DFT results

r2SCAN+U gives the (101) orthorhombic Ni4Nb2O9 surface (space group Pbcn) (outermost layer O (out of 5 O), subsurface O, Ni, 4 O (out of 5 O), Nb, Ni, Ni2Nb, 6 O, Ni2Nb, Ni, Nb and 5 O) a filled surface states above valence top of 0.18 eV, an empty surface states below conduction bottom of 0.56 eV and a tensile surface stress averaged over directions of 0.9 N/m. r2SCAN with HSE06 band edges gives the Ti_Te defect in triclinic Bi6Ti3TeO18 (space group P1) (remark: further charges may be stable) a unpaired electrons (charge +1) of 1 and a unpaired electrons (charge -2) of 0.00. r²SCAN predicts that the (100) surface of SrMo6Se4S4 (space group P1) (ending in half a plane of Sr over S) has a work function of 4.31 eV. r2SCAN+rVV10 gives the v_Pt^0 defect in rhombohedral platinum disulfide (space group R-3m) (Pt-rich) a formation energy of 4.14 eV.